Relaxed structures from a DFT study of interstitial H in amorphous In-W oxide (In:W = 5:1)

They can include metastable forms and reference structures, such as a clean host or a free molecule. Learned potentials proposed many of the starting structures, and made any amorphous part.

A periodic cell (HIn50O105W10, charge -1), relaxed in r2SCAN:
166
Lattice="13.1291 0 0 0 13.1291 0 0 0 13.1291" pbc="T T T"
O 8.741 2.656 0.001
In 9.668 4.699 0.011
O 10.72 6.68 0.022
O 7.995 5.876 0.075
In 9.337 8.285 0.292
In 3.608 9.636 0.395
O 3.311 1.157 0.515
O 0.334 12.115 0.45
In 9.264 11.615 0.954
O 5.3 5.045 1.147
W 12.73 3.681 1.274
O 12.897 5.448 1.268
O 5.554 9.504 1.251
O 12.133 1.49 1.434
In 12.22 7.476 1.427
O 3.189 11.452 1.383
In 9.918 1.688 1.501
O 1.457 3.211 1.455
O 10.819 3.765 1.531
O 6.07 1.889 1.551
O 8.089 0.22 1.731
O 8.005 7.925 1.832
In 7.071 6.033 1.926
O 10.716 8.686 2.112
O 8.027 10.443 2.226
O 2.608 8.764 2.285
O 10.747 11.921 2.435
In 3.361 0.725 2.487
W 6.707 9.211 2.521
In 5.467 3.558 2.646
O 2.27 5.903 2.63
In 12.664 12.876 2.591
W 6.748 0.538 2.943
O 5.205 12.809 2.853
O 7.543 4.301 2.952
In 2.015 10.911 2.968
O 6.008 7.476 3.088
O 0.224 7.861 3.121
O 1.625 13.031 3.151
O 3.642 2.596 3.337
O 12.973 3.559 3.32
In 1.97 3.871 3.483
W 1.999 7.469 3.46
In 11.116 10.109 3.527
O 9.68 1.963 3.564
O 13.108 10.95 3.558
O 6.549 1.981 4.014
O 6.01 10.082 3.965
O 4.898 4.822 4.129
O 7.607 12.711 4.307
In 11.512 2.684 4.465
O 11.793 0.536 4.623
In 8.178 3.295 4.701
O 3.43 7.374 4.658
O 8.271 8.689 4.707
O 2.237 9.759 4.73
In 5.444 6.674 4.905
O 9.723 11.092 4.968
In 9.681 0.145 5.089
O 1.113 6.82 5.139
O 10.385 6.933 5.142
In 7.584 10.754 5.133
O 10.102 4.036 5.487
O 2.385 4.056 5.55
O 7.698 6.082 5.459
O 11.948 9.282 5.485
In 4.493 3.519 5.704
In 0.574 10.534 5.704
O 4.115 11.786 5.818
In 12.39 7.277 5.936
W 8.865 7.512 5.888
O 8.771 1.749 6.045
O 1.673 12.559 6.003
O 4.155 1.454 6.074
O 5.538 8.377 6.076
In 3.807 9.524 6.102
O 12.634 2.55 6.244
O 6.521 3.413 6.347
In 13.043 0.53 6.468
In 2.675 6.161 6.493
O 12.221 5.234 6.606
O 4.725 5.533 6.672
O 12.371 11.698 6.739
W 3.322 13.125 6.694
In 10.585 10.601 6.848
O 9.633 8.704 7.123
O 7.428 10.508 7.133
W 10.613 4.644 7.181
In 1.061 3.421 7.261
In 6.82 5.346 7.33
O 2.708 8.092 7.303
O 9.662 12.61 7.332
O 1.859 1.431 7.581
O 7.651 7.365 7.596
In 7.546 2.055 7.682
O 10.069 6.253 7.728
H 4.667 10.123 7.712
O 8.577 4.154 7.807
O 1.281 10.177 7.753
O 0.064 7.696 7.904
O 1.644 5.199 7.971
In 6.2 8.988 7.961
O 6.76 0.278 8.321
O 3.807 12.714 8.365
O 11.092 3.554 8.511
O 12.503 0.453 8.577
In 8.021 11.791 8.648
W 1.435 8.526 8.732
O 11.055 10.463 8.835
In 10.502 0.694 8.943
In 12.906 11.339 8.979
In 9.183 7.895 9.138
O 6.065 5.107 9.205
O 5.577 2.421 9.368
O 8.867 2.015 9.48
O 3.179 9.39 9.514
In 1.191 1.102 9.61
O 0.694 3.137 9.566
O 3.471 4.123 9.734
O 1.424 12.205 9.839
In 8.676 4.145 9.925
O 2.194 7.156 9.86
O 6.012 8.298 9.922
O 8.296 9.815 9.856
O 6.234 11.265 9.922
In 5.658 0.307 10.111
In 1.627 5.123 10.087
O 8.526 6.223 10.143
O 0.448 9.322 10.106
In 3.274 11.291 10.065
O 9.359 12.466 10.201
W 5.148 3.924 10.258
In 12.016 3.502 10.596
O 12.774 5.528 10.581
O 10.542 8.364 10.634
In 4.057 7.921 10.714
In 10.246 10.533 10.78
O 11.248 1.492 10.919
O 10.24 4.277 11.242
O 12.096 11.606 11.175
O 3.955 12.882 11.153
O 6.978 4.016 11.276
O 4.94 5.965 11.337
W 6.758 9.991 11.262
In 6.968 6.459 11.401
In 11.974 7.169 11.396
In 9.038 1.072 11.496
O 6.965 0.897 11.625
O 1.222 1.159 11.781
O 5.014 9.82 11.799
O 4.637 3.168 11.972
O 7.557 8.434 12.073
O 2.326 10.625 12.069
O 2.23 4.725 12.184
In 0.263 10.301 12.159
In 12.25 0.332 12.425
O 7.477 11.097 12.408
In 2.423 2.731 12.661
O 12.743 3.326 12.655
O 3.401 7.743 12.733
In 6.574 2.553 12.795
O 12.976 8.387 12.818
O 10.022 10.149 12.829
In 2.409 12.643 12.766
O 10.14 0.159 13.081
In 3.771 5.75 13.107

A periodic cell (HIn50O105W10, charge -1), relaxed in HSE06:
166
Lattice="13.1291 0 0 0 13.1291 0 0 0 13.1291" pbc="T T T"
In 9.677 4.686 0.008
O 10.685 6.702 0.021
O 7.973 5.787 0.11
In 9.348 8.333 0.331
In 3.604 9.595 0.371
O 0.332 12.126 0.434
O 3.284 1.141 0.514
In 9.295 11.626 0.959
O 5.273 5.107 1.206
W 12.72 3.67 1.271
O 12.864 5.43 1.26
O 5.531 9.45 1.276
In 12.217 7.468 1.416
O 3.177 11.384 1.362
O 12.131 1.492 1.454
In 9.928 1.694 1.496
O 1.427 3.196 1.457
O 10.811 3.76 1.524
O 6.091 1.919 1.557
O 8.086 0.221 1.73
O 8.009 7.9 1.819
In 7.081 6.022 1.96
O 10.744 8.706 2.108
O 8.033 10.406 2.14
O 2.583 8.718 2.302
O 10.776 11.906 2.432
In 3.356 0.756 2.487
W 6.72 9.2 2.507
In 5.462 3.575 2.646
In 12.687 12.869 2.566
O 2.237 5.861 2.652
O 5.199 12.842 2.821
W 6.749 0.538 2.933
O 7.548 4.293 2.967
In 2.04 10.896 2.97
O 6.064 7.483 3.129
O 0.212 7.806 3.114
O 1.646 13.012 3.118
O 3.627 2.626 3.298
O 12.961 3.558 3.318
In 1.944 3.855 3.499
W 1.983 7.423 3.458
In 11.149 10.113 3.529
O 0.004 10.953 3.547
O 9.695 1.959 3.551
O 6.07 10.102 3.933
O 6.558 1.964 4.005
O 4.967 4.812 4.167
O 7.606 12.699 4.277
In 11.518 2.679 4.465
O 11.786 0.543 4.635
O 3.409 7.334 4.642
In 8.184 3.276 4.686
O 8.282 8.698 4.747
O 2.261 9.811 4.753
In 5.428 6.696 4.919
O 9.733 11.103 4.967
In 9.69 0.141 5.066
O 10.39 6.973 5.143
In 7.603 10.76 5.142
O 1.109 6.839 5.152
O 10.107 4.011 5.492
O 2.403 4.065 5.548
O 7.717 6.104 5.483
O 11.963 9.305 5.477
In 4.515 3.55 5.737
In 0.583 10.562 5.699
O 4.103 11.858 5.82
In 12.393 7.303 5.926
W 8.88 7.521 5.912
O 8.773 1.728 6.012
O 1.665 12.611 6.014
O 4.129 1.505 6.104
O 5.493 8.412 6.065
In 3.779 9.569 6.149
O 12.674 2.56 6.222
O 6.544 3.404 6.363
In 13.027 0.543 6.472
In 2.671 6.167 6.501
O 12.181 5.28 6.597
W 3.309 0.039 6.709
O 4.735 5.555 6.681
O 12.378 11.706 6.733
In 10.594 10.611 6.847
O 9.62 8.731 7.142
O 7.389 10.544 7.13
W 10.595 4.669 7.166
In 1.085 3.415 7.261
In 6.842 5.346 7.326
O 2.711 8.092 7.306
O 9.648 12.604 7.34
O 1.858 1.453 7.616
O 7.629 7.386 7.595
In 7.599 2.041 7.66
O 9.998 6.271 7.666
O 1.292 10.176 7.738
H 4.645 10.177 7.707
O 8.593 4.142 7.806
O 0.082 7.711 7.895
In 6.189 9.007 7.931
O 1.652 5.187 7.97
O 6.782 0.319 8.372
O 3.782 12.719 8.361
O 11.105 3.627 8.503
O 12.49 0.465 8.566
In 8.008 11.801 8.65
W 1.442 8.526 8.728
O 11.066 10.514 8.829
In 10.502 0.645 8.96
In 12.923 11.335 8.96
In 9.138 7.894 9.145
O 6.094 4.945 9.162
O 8.901 2.011 9.474
O 5.407 2.333 9.501
O 3.178 9.393 9.51
In 1.16 1.118 9.616
O 0.68 3.15 9.583
O 3.478 4.195 9.788
O 2.195 7.163 9.845
O 1.405 12.225 9.826
In 8.662 4.133 9.919
O 5.999 8.341 9.879
O 8.304 9.813 9.851
O 6.251 11.261 9.925
In 3.231 11.295 10.046
In 1.609 5.135 10.091
O 8.483 6.209 10.12
O 0.465 9.335 10.081
In 5.665 0.268 10.158
O 9.354 12.456 10.209
W 5.135 3.896 10.294
In 12.003 3.511 10.596
O 12.772 5.534 10.614
O 10.559 8.359 10.571
In 4.075 7.926 10.692
In 10.251 10.52 10.762
O 11.259 1.484 10.92
O 10.227 4.289 11.231
W 6.761 9.965 11.243
O 12.096 11.587 11.181
O 3.962 12.817 11.173
O 6.982 3.978 11.271
O 4.997 5.984 11.307
In 11.932 7.16 11.401
In 9.051 1.066 11.496
In 7.01 6.427 11.467
O 6.986 0.884 11.641
O 1.232 1.157 11.774
O 5.037 9.782 11.807
O 4.65 3.23 12.05
O 7.578 8.412 12.053
In 0.263 10.289 12.144
O 2.309 10.611 12.062
O 2.235 4.71 12.195
In 12.253 0.314 12.407
O 7.458 11.062 12.386
In 2.404 2.723 12.676
O 12.715 3.321 12.662
O 3.414 7.714 12.7
In 6.596 2.534 12.796
O 12.937 8.39 12.802
O 10.009 10.165 12.809
In 2.416 12.618 12.771
O 10.153 0.163 13.085
O 8.762 2.637 13.115
In 3.812 5.719 13.052

A periodic cell (HIn50O105W10, charge +1), relaxed in r2SCAN:
166
Lattice="13.1291 0 0 0 13.1291 0 0 0 13.1291" pbc="T T T"
O 7.978 5.92 0.087
O 10.688 6.701 0.085
In 9.321 8.329 0.334
In 3.585 9.586 0.387
O 3.258 1.121 0.54
O 0.241 12.027 0.514
In 9.182 11.659 0.974
W 12.758 3.73 1.242
O 5.288 5.109 1.152
O 12.931 5.491 1.227
O 12.146 1.475 1.343
O 5.508 9.472 1.293
In 9.935 1.738 1.405
O 10.85 3.786 1.435
O 3.158 11.39 1.364
O 5.959 1.91 1.514
O 1.477 3.224 1.485
In 12.211 7.512 1.465
O 7.991 0.262 1.659
O 7.979 7.967 1.863
In 7.069 6.067 1.951
O 10.71 8.76 2.113
O 2.443 8.729 2.194
O 7.961 10.48 2.259
In 3.304 0.792 2.545
In 5.456 3.607 2.62
W 6.667 9.231 2.572
O 10.534 12.105 2.628
In 12.601 12.939 2.611
O 2.275 5.883 2.698
In 1.853 10.887 2.842
O 5.112 12.819 2.838
W 6.663 0.546 2.884
O 7.555 4.294 2.898
O 1.577 13.012 3.096
O 6.03 7.49 3.17
O 0.156 7.78 3.224
O 12.955 3.594 3.298
O 9.737 2.014 3.439
O 3.645 2.625 3.43
In 1.939 3.875 3.543
W 1.978 7.464 3.469
O 12.984 10.991 3.52
In 11.013 10.135 3.58
O 6.529 1.987 3.965
O 5.934 10.085 4.023
O 4.937 4.834 4.152
O 7.551 12.686 4.201
In 11.527 2.737 4.5
In 9.719 0.092 4.619
O 11.846 0.601 4.57
In 8.224 3.252 4.606
O 3.487 7.521 4.587
O 2.125 9.779 4.618
O 8.207 8.746 4.741
In 5.44 6.699 4.969
O 9.654 11.095 5.029
O 10.348 6.99 5.146
O 1.197 6.808 5.176
In 7.501 10.812 5.198
O 7.655 6.14 5.441
O 10.098 4.037 5.478
O 11.919 9.31 5.491
In 4.547 3.42 5.641
O 2.448 4.008 5.616
In 0.535 10.581 5.664
O 8.896 1.625 5.845
In 12.417 7.304 5.84
W 8.834 7.559 5.895
In 3.708 9.455 5.915
O 1.718 12.615 6.045
O 4.205 1.271 6.074
O 12.752 2.554 6.222
O 6.586 3.344 6.299
O 5.441 8.45 6.254
O 4.036 11.55 6.314
In 13.038 0.537 6.443
O 12.215 5.276 6.485
In 2.705 6.1 6.541
O 4.755 5.522 6.674
O 12.356 11.733 6.717
In 10.569 10.655 6.901
W 3.317 13.112 6.91
O 9.556 8.77 7.146
W 10.649 4.69 7.167
O 2.715 8.094 7.226
O 7.224 10.547 7.184
In 1.125 3.388 7.334
In 6.859 5.263 7.281
In 7.782 1.983 7.535
O 9.636 12.555 7.481
O 7.681 7.301 7.616
O 1.986 1.407 7.687
O 1.305 10.202 7.676
O 8.652 4.135 7.767
O 10.131 6.288 7.765
O 0.078 7.739 7.861
O 1.565 5.229 7.986
In 6.311 8.896 8.043
O 6.832 0.308 8.197
O 11.192 3.609 8.47
O 12.556 0.441 8.576
W 1.46 8.553 8.643
O 3.9 12.889 8.644
In 8.02 11.782 8.673
O 11.126 10.433 8.868
In 10.545 0.606 9.009
In 12.969 11.339 8.976
O 6.175 5.052 9.182
In 9.259 7.878 9.153
O 3.404 9.433 9.292
O 5.438 2.427 9.361
O 8.912 2.011 9.455
O 0.74 3.131 9.602
In 1.172 1.093 9.667
O 3.499 4.295 9.685
O 2.218 7.216 9.801
O 1.522 12.208 9.814
In 5.685 0.373 9.912
In 8.652 4.145 9.907
O 8.286 9.811 9.867
O 6.22 11.292 9.913
O 6.043 8.297 9.969
In 1.62 5.174 10.105
O 0.591 9.405 10.059
W 5.142 3.958 10.238
O 8.566 6.233 10.181
In 3.311 11.237 10.153
O 9.342 12.445 10.283
In 12.019 3.503 10.586
O 12.763 5.533 10.572
In 4.061 7.94 10.658
O 10.561 8.382 10.684
In 10.264 10.544 10.803
O 11.268 1.49 10.921
O 10.238 4.285 11.222
O 12.135 11.618 11.168
O 6.962 4.007 11.277
O 4.968 5.99 11.29
W 6.763 10.018 11.275
In 6.985 6.487 11.407
O 4.161 12.791 11.372
In 8.98 1.071 11.481
In 11.914 7.101 11.463
O 6.887 0.891 11.557
O 1.217 1.101 11.824
O 4.992 9.882 11.781
O 4.591 3.203 11.953
O 7.537 8.484 12.108
In 0.247 10.249 12.128
O 2.312 10.65 12.057
H 4.788 12.504 12.054
O 2.221 4.728 12.177
In 12.212 0.319 12.444
O 7.436 11.149 12.423
O 12.829 3.352 12.629
In 2.399 2.729 12.682
O 3.392 7.739 12.659
In 6.523 2.54 12.763
O 12.963 8.362 12.819
O 9.991 10.202 12.865
In 2.227 12.608 12.936
In 3.791 5.743 13.047
O 10.103 0.155 13.073
O 8.702 2.659 13.075
In 9.624 4.721 13.107

A periodic cell (HIn50O105W10, charge +1), relaxed in HSE06:
166
Lattice="13.1291 0 0 0 13.1291 0 0 0 13.1291" pbc="T T T"
O 8 5.856 0.136
O 10.686 6.731 0.074
In 9.35 8.373 0.375
In 3.571 9.53 0.369
O 3.224 1.116 0.54
O 0.235 12.048 0.496
In 9.191 11.679 0.963
W 12.761 3.739 1.238
O 5.286 5.182 1.204
O 12.922 5.49 1.233
O 12.153 1.479 1.341
O 5.481 9.428 1.313
O 3.137 11.322 1.341
In 9.959 1.755 1.39
O 10.857 3.796 1.431
O 5.956 1.944 1.529
O 1.459 3.227 1.482
In 12.225 7.517 1.462
O 7.968 0.268 1.645
O 7.988 7.956 1.85
In 7.097 6.065 1.992
O 10.745 8.781 2.115
O 2.439 8.691 2.207
O 7.962 10.456 2.176
In 3.303 0.833 2.541
In 5.453 3.641 2.624
W 6.676 9.227 2.551
O 10.545 12.105 2.618
In 12.624 12.945 2.596
O 2.266 5.861 2.75
O 5.098 12.851 2.816
W 6.657 0.546 2.875
O 7.553 4.293 2.923
In 1.879 10.885 2.859
O 1.603 13.006 3.065
O 6.087 7.503 3.205
O 0.164 7.747 3.223
O 12.959 3.593 3.293
O 9.756 2.013 3.414
O 3.635 2.659 3.409
W 1.981 7.445 3.483
O 13.001 11.008 3.51
In 1.925 3.873 3.566
In 11.043 10.148 3.583
O 6.54 1.971 3.955
O 5.995 10.108 3.987
O 4.982 4.838 4.188
O 7.551 12.674 4.163
In 9.732 0.093 4.544
In 11.544 2.738 4.495
O 11.851 0.612 4.552
In 8.237 3.232 4.591
O 3.485 7.53 4.59
O 2.119 9.802 4.631
O 8.231 8.759 4.778
In 5.433 6.727 4.981
O 9.67 11.118 5.022
O 10.352 7.021 5.138
O 1.208 6.83 5.198
In 7.526 10.821 5.191
O 10.118 4.006 5.466
O 7.674 6.164 5.453
O 11.928 9.317 5.477
O 2.48 4.014 5.625
In 4.573 3.437 5.66
In 0.525 10.586 5.669
O 8.899 1.591 5.803
In 12.424 7.317 5.827
W 8.854 7.566 5.911
In 3.671 9.466 5.947
O 4.189 1.289 6.113
O 1.698 12.648 6.077
O 12.806 2.548 6.192
O 5.422 8.499 6.243
O 6.615 3.338 6.284
O 4.001 11.574 6.283
In 13.009 0.535 6.434
O 12.18 5.309 6.451
In 2.708 6.104 6.566
O 4.777 5.558 6.693
O 12.34 11.735 6.702
In 10.548 10.676 6.906
W 3.305 13.118 6.924
W 10.635 4.705 7.147
O 2.717 8.093 7.245
O 9.545 8.787 7.164
O 7.223 10.604 7.171
In 1.158 3.363 7.334
In 6.881 5.264 7.262
In 7.836 1.977 7.502
O 9.619 12.561 7.517
O 7.661 7.312 7.611
O 2.01 1.419 7.738
O 8.7 4.128 7.72
O 10.086 6.305 7.711
O 1.29 10.197 7.673
O 0.094 7.739 7.857
O 1.582 5.196 7.989
In 6.339 8.936 8.002
O 6.829 0.391 8.271
O 11.227 3.666 8.443
O 12.54 0.454 8.558
O 3.878 12.818 8.633
W 1.451 8.551 8.657
In 8.001 11.824 8.682
O 11.121 10.473 8.863
In 10.547 0.585 9.034
In 12.96 11.338 8.958
O 6.309 4.595 9.086
In 9.225 7.866 9.155
O 3.351 9.434 9.317
O 8.937 2.022 9.441
O 5.029 2.271 9.641
O 0.732 3.145 9.623
In 1.137 1.108 9.675
O 3.574 4.497 9.718
O 2.205 7.221 9.798
O 1.468 12.224 9.819
In 8.576 4.131 9.879
O 6.021 8.372 9.915
O 8.291 9.81 9.854
O 6.248 11.305 9.919
In 5.674 0.317 9.979
O 0.57 9.4 10.048
In 1.601 5.18 10.108
O 8.462 6.216 10.117
In 3.224 11.236 10.138
W 5.115 3.908 10.305
O 9.336 12.453 10.298
In 11.994 3.532 10.573
O 12.755 5.551 10.599
In 4.081 7.936 10.623
O 10.562 8.373 10.637
In 10.252 10.537 10.787
O 11.283 1.5 10.919
O 10.194 4.301 11.174
O 5.069 6.008 11.219
O 12.114 11.612 11.175
O 6.934 3.979 11.321
W 6.768 9.997 11.256
O 4.157 12.683 11.404
In 8.989 1.084 11.478
In 7.045 6.475 11.513
In 11.912 7.131 11.46
O 6.909 0.905 11.572
O 1.223 1.099 11.821
O 5.021 9.866 11.794
H 4.762 12.272 12.034
O 4.582 3.328 12.087
O 7.562 8.473 12.093
In 0.231 10.264 12.122
O 2.285 10.634 12.057
O 2.22 4.72 12.168
In 12.212 0.318 12.434
O 7.434 11.12 12.396
O 12.798 3.374 12.633
O 3.452 7.691 12.619
In 2.367 2.728 12.693
In 6.544 2.524 12.792
O 12.945 8.386 12.818
O 9.986 10.219 12.851
In 3.868 5.677 12.958
In 2.229 12.589 12.953
O 10.108 0.171 13.074
O 8.73 2.657 13.065
In 9.663 4.714 13.085

A periodic cell (HIn50O105W10, charge +1), relaxed in r2SCAN:
166
Lattice="13.1291 0 0 0 13.1291 0 0 0 13.1291" pbc="T T T"
O 8.728 2.727 0.01
O 10.754 6.705 0.03
O 8.063 5.954 0.138
In 9.347 8.303 0.322
In 3.566 9.564 0.395
O 3.254 1.178 0.549
O 0.304 12.077 0.476
In 9.197 11.7 0.957
O 5.346 5.11 1.135
W 12.77 3.76 1.234
O 12.97 5.516 1.19
O 5.509 9.479 1.273
O 12.164 1.5 1.354
In 9.971 1.77 1.425
O 10.87 3.831 1.446
In 12.229 7.525 1.449
O 3.161 11.394 1.366
O 5.965 1.92 1.537
O 1.478 3.251 1.47
O 8.014 0.287 1.666
O 7.996 7.986 1.86
In 7.117 6.068 1.99
O 10.71 8.74 2.122
O 2.478 8.73 2.214
O 7.953 10.513 2.229
In 3.298 0.788 2.531
W 6.677 9.244 2.541
In 5.466 3.624 2.63
O 10.541 12.105 2.622
In 12.638 12.94 2.578
O 2.279 5.902 2.73
W 6.67 0.562 2.883
In 1.876 10.903 2.862
O 5.12 12.836 2.853
O 7.557 4.297 2.951
O 6.035 7.5 3.15
O 0.166 7.802 3.2
O 1.588 13.02 3.151
O 12.966 3.639 3.279
O 3.648 2.632 3.417
O 9.747 2.033 3.459
In 1.951 3.892 3.535
W 1.967 7.487 3.489
O 12.983 10.987 3.515
In 11.018 10.13 3.583
O 6.556 1.989 3.983
O 5.946 10.072 4.008
O 4.932 4.835 4.165
O 7.572 12.696 4.194
In 9.747 0.106 4.539
O 11.863 0.617 4.533
In 11.562 2.775 4.503
In 8.264 3.241 4.645
O 3.486 7.526 4.628
O 2.099 9.743 4.622
O 8.294 8.79 4.681
In 5.42 6.714 4.947
O 9.665 11.142 5.065
O 1.176 6.834 5.189
In 7.499 10.827 5.162
O 10.296 6.846 5.306
O 7.579 6.198 5.398
O 10.115 4.019 5.486
O 11.882 9.257 5.488
In 4.532 3.402 5.63
O 2.458 4.034 5.603
In 0.495 10.523 5.673
O 8.901 1.563 5.902
In 12.4 7.26 5.922
W 8.787 7.579 5.876
In 3.714 9.427 5.913
O 4.234 1.278 6.039
O 1.721 12.524 6.025
O 4.1 11.533 6.134
O 12.825 2.522 6.162
O 6.589 3.315 6.319
O 5.485 8.461 6.268
In 13.094 0.507 6.376
O 12.211 5.204 6.441
In 2.699 6.124 6.549
O 4.757 5.53 6.684
O 12.311 11.726 6.693
W 3.35 13.052 6.803
In 10.513 10.675 6.933
W 10.664 4.654 7.229
In 6.827 5.263 7.235
O 2.701 8.11 7.242
O 9.568 8.722 7.15
O 7.324 10.543 7.159
In 1.162 3.365 7.302
In 7.633 1.859 7.5
O 2 1.393 7.623
O 7.738 7.243 7.616
O 8.734 4.277 7.666
O 1.232 10.197 7.703
O 9.661 12.597 7.742
O 0.074 7.708 7.89
O 1.557 5.212 7.969
In 6.394 8.902 8.043
O 10.443 6.191 8.11
O 6.709 0.272 8.343
O 11.207 3.377 8.39
O 12.58 0.489 8.508
O 3.837 12.762 8.499
W 1.429 8.569 8.682
In 7.972 11.79 8.709
In 10.62 1.046 8.757
O 11.095 10.372 8.872
In 12.881 11.387 8.961
O 6.37 4.73 9.139
In 9.326 7.826 9.162
O 3.324 9.429 9.322
O 8.829 2.069 9.352
O 5.256 2.292 9.518
In 1.249 1.076 9.62
O 0.765 3.124 9.601
O 3.581 4.398 9.637
In 8.534 4.208 9.827
O 2.201 7.203 9.812
O 8.288 9.765 9.843
O 1.423 12.177 9.836
O 6.025 8.292 9.938
O 6.201 11.222 9.908
In 1.639 5.162 10.079
O 0.519 9.354 10.097
In 3.264 11.254 10.127
In 5.621 0.282 10.16
O 8.544 6.251 10.233
W 5.14 3.891 10.281
In 12.04 3.534 10.57
O 12.769 5.538 10.573
O 9.057 12.356 10.582
In 4.043 7.931 10.651
O 10.564 8.357 10.734
O 11.236 1.482 10.824
In 10.28 10.477 10.813
O 10.15 4.101 11.155
O 5.003 5.984 11.231
O 12.075 11.627 11.164
H 8.371 12.124 11.249
W 6.728 9.951 11.269
O 3.971 12.81 11.259
O 6.945 4.029 11.362
In 12.049 7.188 11.438
In 9.119 1.33 11.46
In 6.993 6.456 11.505
O 7.037 0.949 11.58
O 1.196 1.11 11.791
O 4.995 9.787 11.795
O 4.583 3.237 12.002
O 2.228 4.722 12.143
O 7.544 8.457 12.116
O 2.323 10.588 12.059
In 0.263 10.333 12.153
In 12.258 0.339 12.418
O 7.434 11.133 12.372
O 12.79 3.35 12.615
In 2.349 2.725 12.662
O 3.419 7.695 12.669
In 6.551 2.539 12.807
O 12.999 8.43 12.846
In 2.431 12.616 12.811
O 9.975 10.206 12.878
In 9.692 4.747 13.046
In 3.835 5.698 13.008
O 10.136 0.223 13.056

A periodic cell (HIn50O105W10, charge +1), relaxed in HSE06:
166
Lattice="13.1291 0 0 0 13.1291 0 0 0 13.1291" pbc="T T T"
O 10.732 6.734 0.039
O 8.054 5.87 0.165
In 9.359 8.349 0.353
In 3.562 9.53 0.375
O 3.228 1.167 0.546
O 0.307 12.086 0.457
In 9.226 11.705 0.966
W 12.768 3.761 1.24
O 5.327 5.162 1.178
O 12.944 5.509 1.205
O 5.49 9.442 1.292
O 3.142 11.339 1.35
O 12.169 1.498 1.361
In 9.989 1.777 1.417
In 12.229 7.533 1.447
O 5.998 1.957 1.535
O 1.462 3.255 1.467
O 10.87 3.828 1.454
O 8.012 0.287 1.65
O 7.996 7.965 1.839
In 7.126 6.061 2.011
O 10.734 8.767 2.127
O 2.488 8.696 2.228
O 7.96 10.479 2.154
In 3.296 0.818 2.527
W 6.686 9.236 2.523
In 5.465 3.644 2.63
O 10.556 12.097 2.627
In 12.653 12.947 2.58
O 2.267 5.889 2.766
O 5.119 12.871 2.809
W 6.676 0.567 2.862
In 1.893 10.901 2.872
O 7.554 4.301 2.975
O 1.608 13.014 3.121
O 6.08 7.51 3.177
O 0.177 7.781 3.185
O 12.968 3.625 3.281
O 9.756 2.029 3.447
O 3.64 2.656 3.387
In 1.943 3.892 3.545
W 1.966 7.475 3.496
O 12.999 11.003 3.511
In 11.048 10.139 3.594
O 6.568 1.972 3.968
O 6.002 10.097 3.975
O 4.961 4.832 4.184
O 7.576 12.685 4.152
In 9.749 0.111 4.516
O 11.857 0.626 4.53
In 11.567 2.776 4.505
In 8.265 3.226 4.638
O 3.478 7.522 4.636
O 2.093 9.759 4.627
O 8.312 8.797 4.699
In 5.416 6.727 4.953
O 9.677 11.159 5.071
O 1.173 6.853 5.201
In 7.523 10.838 5.154
O 10.295 6.863 5.315
O 7.584 6.218 5.415
O 10.119 3.996 5.493
O 11.897 9.258 5.478
In 4.546 3.422 5.643
O 2.476 4.036 5.599
In 0.492 10.528 5.68
O 8.88 1.544 5.882
In 12.405 7.267 5.933
W 8.791 7.586 5.883
In 3.686 9.435 5.928
O 1.695 12.557 6.038
O 4.206 1.295 6.053
O 12.85 2.522 6.149
O 4.054 11.553 6.116
O 5.468 8.498 6.248
O 6.6 3.319 6.306
In 13.065 0.509 6.378
O 12.187 5.221 6.448
In 2.7 6.136 6.559
O 4.769 5.554 6.686
O 12.302 11.726 6.686
W 3.329 13.066 6.805
In 10.502 10.691 6.944
O 7.315 10.587 7.147
W 10.655 4.653 7.228
In 6.834 5.264 7.244
O 9.556 8.732 7.157
In 1.183 3.353 7.293
O 2.709 8.115 7.253
In 7.658 1.884 7.497
O 7.722 7.26 7.603
O 2.004 1.404 7.651
O 8.735 4.257 7.663
O 1.22 10.187 7.7
O 9.655 12.6 7.773
O 0.096 7.704 7.891
O 1.592 5.182 7.968
In 6.403 8.929 8
O 10.402 6.181 8.095
O 6.72 0.34 8.395
O 11.207 3.396 8.385
O 12.566 0.494 8.502
O 3.816 12.739 8.48
W 1.432 8.567 8.693
In 7.949 11.822 8.708
In 10.62 1.029 8.793
O 11.105 10.396 8.867
In 12.886 11.384 8.949
O 6.371 4.524 9.078
In 9.29 7.814 9.162
O 3.286 9.434 9.344
O 8.854 2.065 9.369
In 1.224 1.091 9.623
O 0.747 3.133 9.608
O 5.08 2.229 9.667
O 3.607 4.449 9.674
In 8.538 4.188 9.829
O 2.211 7.199 9.797
O 8.291 9.761 9.828
O 1.399 12.195 9.826
O 5.999 8.356 9.883
O 6.222 11.238 9.913
In 1.637 5.163 10.077
O 0.519 9.344 10.089
In 3.218 11.261 10.118
In 5.625 0.253 10.21
O 8.446 6.234 10.16
W 5.131 3.868 10.309
In 12.036 3.555 10.576
O 12.785 5.552 10.598
In 4.059 7.931 10.63
O 9.051 12.336 10.593
O 10.564 8.342 10.691
O 11.23 1.493 10.844
In 10.281 10.459 10.794
O 10.17 4.194 11.138
O 5.057 5.998 11.204
W 6.735 9.927 11.242
O 12.07 11.611 11.168
O 6.947 4.014 11.347
H 8.372 12.073 11.251
O 3.966 12.76 11.271
In 12.023 7.185 11.443
In 9.115 1.283 11.471
O 7.04 0.95 11.6
In 7.028 6.427 11.564
O 1.197 1.118 11.784
O 5.023 9.761 11.8
O 4.606 3.316 12.076
O 2.238 4.706 12.137
O 7.561 8.436 12.09
O 2.307 10.577 12.056
In 0.258 10.332 12.151
O 7.434 11.1 12.337
In 12.265 0.329 12.411
O 12.764 3.364 12.63
O 3.44 7.67 12.639
In 2.339 2.721 12.672
In 6.582 2.549 12.809
O 12.965 8.438 12.838
In 2.433 12.596 12.82
O 9.973 10.218 12.861
In 3.874 5.669 12.959
O 10.153 0.218 13.069
O 8.768 2.714 13.108
In 9.72 4.742 13.053
